Computed values

| formula | space group | theory | remark | electronic DOS in a window of about ±0.4 eV centered on the Fermi energy [states/eV per atom] |
|---|---|---|---|---|
| ordered NbS1.75Se0.25 | Cm | PBE+D3(BJ) | doubtful | 0.669 |